Calculated properties

When Ta2RhPt (P4/mmm) is calculated with r2SCAN meta-GGA, the field gradient Vzz (Pt) is -9.15 ×10²¹ V/m² and the field gradient's asymmetry (Pt) is 0.00.

We ran r2SCAN+rVV10 on NH₄F·NH₃ (Pca2₁, No. 29) and found that its rms displacement at 298 K (F, a) is 0.176 Å, its rms displacement at 298 K (F, b) is 0.189 Å and its rms displacement at 298 K (F, c) is 0.171 Å.

We ran r2SCAN meta-GGA on the Mg-Au-In compound Mg₆AuIn₃ (P2₁/m, No. 11) and found that its field gradient Vzz (Au) is 6.87 ×10²¹ V/m², its field gradient's asymmetry (Au) is 0.29, its quadrupole coupling size (Au) is 90.8 MHz and its highest NQR line (Au) is 46.1 MHz.

When Cu₃GeO₂(PO₄)₂ (P2₁/m, No. 11) (T = 600 K) is calculated with r2SCAN meta-GGA, the median lifetime (heat carriers) is 2.4 ps.

When the V(O)–V(O) pair in theta-aluminium oxide is calculated with HSE06 hybrid DFT, the binding energy (positive if they attract) (Fermi level at mid-gap) is 0.27 eV, the binding energy (positive if they attract) (Fermi level at the conduction band's bottom) is 0.17 eV and the binding energy (positive if they attract) (between neutral defects) is 0.09 eV.

When Mg₂Al₂Te₂Se₃ (P3̄m1, No. 164) is calculated with r2SCAN + spin-orbit coupling, the undoped Seebeck coefficient (900 K) is -861 μV/K.

We ran HSE06 hybrid DFT on KPbFeOF6 (P21/m) and found that its calculated least direct gap is 4.14 eV and its calculated band gap with spin-orbit coupling is 4.15 eV.

When the W-Ru-Ir compound WRu₂Ir (Cmcm, No. 63) is calculated with r2SCAN meta-GGA, the field gradient's asymmetry (Ru) is 0.02.

When the 193Ir Mössbauer spectrum of Mg-Ni-Ir compound MgNi₂Ir (Cmmm, No. 65) is calculated with r2SCAN meta-GGA, the quadrupole splitting (Ir) is 0.22 mm/s, the field gradient Vzz (Ir) is 1.32 ×10²¹ V/m² and the field gradient's asymmetry (Ir) is 0.71.

When a-Te₅₁Ge₃₇In₁₂ is calculated with r2SCAN with HSE06's shift (remark: a learned potential made the glass; this method failed a lab check: Tauc gap, between like materials), the calculated Tauc gap is 0.405 eV.

When the Ca-Ir-Pt-Ga compound Ca₂Ir₃PtGa₄ (P4̄m2, No. 115) is calculated with r2SCAN meta-GGA, the field gradient Vzz (Pt) is 27.8 ×10²¹ V/m² and the field gradient's asymmetry (Pt) is 0.00.

When CsFe(SO₄)₂ (P3̄, No. 147) (T = 300 K) is calculated with r2SCAN+U, the four phonon percent of heat carrying phonons scattering is 15 and the tunnelling percent of conductivity is 11.

We ran r2SCAN with HSE06 band edges on interstitial Ba in Ba3Y2O6 (I4/mmm) (in the growth that favours it most) (remark: further charges may be stable) and found that its formation energy with Fermi level in mid gap is -1.17 eV.

We ran r2SCAN meta-GGA on Y₃NiN (yttrium nickel nitride) (Cmcm, No. 63) and found that its states at the Fermi level is 0.61 per eV per atom.

When Cd2TeSe (P3m1) is calculated with r2SCAN+rVV10, the rms displacement along one axis at 298 K (Cd) is 0.159 Å, the rms displacement along one axis at 298 K (Te) is 0.145 Å and the rms displacement along one axis at 298 K (Se) is 0.134 Å.

When NaTlIrF₆ (sodium thallium iridium fluoride) (P3̄1c, No. 163) is calculated with r2SCAN meta-GGA, the mean Bader charge (Na) is 0.91 e, the mean Bader charge (Tl) is 0.94 e, the mean Bader charge (Ir) is 2.15 e and the mean Bader charge (F) is -0.67 e.

When Sr4CaTe5 (I4/mmm) is calculated with r2SCAN+rVV10 and r2SCAN, the hole polaron mass is 0.86 m_e.

When AgBiCu₂F₈ (silver bismuth copper fluoride) (I422, No. 97) is calculated with r2SCAN meta-GGA, the rms displacement along one axis at 298 K (Ag) is 0.117 Å, the rms displacement along one axis at 298 K (Bi) is 0.089 Å, the rms displacement along one axis at 298 K (Cu) is 0.105 Å and the rms displacement along one axis at 298 K (F) is 0.146 Å.

We ran r2SCAN meta-GGA on the Sr-Ir-In compound SrIrIn₃ (P2₁/m, No. 11) and found that its field gradient Vzz (Ir) is 6.24 ×10²¹ V/m² and its field gradient's asymmetry (Ir) is 0.13.

When Sr3SnRuO7 (I4mm) is calculated with r2SCAN meta-GGA, the Curie temperature is 83 K.

We ran HSE06 + spin-orbit coupling on the In₀.₁₈₇₅Al₀.₈₁₂₅As₀.₃₇₅Sb₀.₆₂₅/GaSb heterojunction on a (001) GaSb substrate and found that its electron barrier from the first layer into the second is -0.369 eV.

We ran HSE06 + spin-orbit coupling on WMo₂S₆ (tungsten molybdenum sulfide) (P3m1, No. 156) and found that its undoped Seebeck coefficient (c, 900 K) is 328 μV/K.

We ran r2SCAN meta-GGA on Sr2Au6Ga3 (R-3c) and found that its field gradient Vzz (Au) is 21.3 ×10²¹ V/m² and its field gradient's asymmetry (Au) is 0.64.

We ran HSE06 + spin-orbit coupling on free carriers (electrons) in BaNiN₃ (barium nickel nitride) (C2/m, No. 12) and found that its Seebeck coefficient at 900 K (doping 1e+18 per cm³) is -797 μV/K, its Seebeck coefficient at 900 K (doping 1e+19 per cm³) is -602 μV/K, its Seebeck coefficient at 900 K (doping 1e+20 per cm³) is -404 μV/K and its Seebeck coefficient at 900 K (doping 1e+21 per cm³) is -212 μV/K.

We ran r2SCAN+rVV10 on Cs₃Tm₂BiSe₆ (cesium thulium bismuth selenide) (C2/m, No. 12) (remark: 4f levels left out) and found that its calculated band gap with spin-orbit coupling is 2.25 eV and its calculated least direct gap with spin-orbit coupling is 2.27 eV.

When MnAlGeO₅ (Pnnm, No. 58) is calculated with r2SCAN + spin-orbit coupling, the orbital moments (spins along a, Mn) is -0.017 μB.

When a neutral V(Y) center in Y₄Fe₃B₆ (yttrium iron boride) (C2/m, No. 12) (Y-rich chemical potentials, position 4i, (x, y, z) = (0.44, 0, 0.23)) is calculated with r2SCAN meta-GGA, the formation energy is 2.21 eV.

When the Sc-Co-Au compound Sc₄CoAu (C2/c, No. 15) is calculated with r2SCAN meta-GGA, the quadrupole coupling size (Au) is 270 MHz and the highest NQR line (Au) is 137 MHz.

When chalcopyrite MgGeP₂(101) on top of tetragonal CuGaSe₂(101), fit 2 is calculated with r2SCAN+rVV10, the work of separation is 0.88 J/m² and the interface dipole is -0.46 eV.

We ran r2SCAN meta-GGA on RbTeF₆ (R3̄m, No. 166) and found that its calculated band gap is 0.62 eV.

We ran r2SCAN meta-GGA on the 193Ir Mössbauer spectrum of CaRhIrGe₂ (calcium rhodium iridium germanide) (I4̄m2, No. 119) and found that its quadrupole splitting (Ir) is 0.47 mm/s, its field gradient Vzz (Ir) is 3.04 ×10²¹ V/m² and its field gradient's asymmetry (Ir) is 0.00.

When the Hf-Co-Cu compound HfCo₄Cu (F4̄3m, No. 216) is calculated with r2SCAN meta-GGA, the elastic constant (C44) is 53.6 GPa.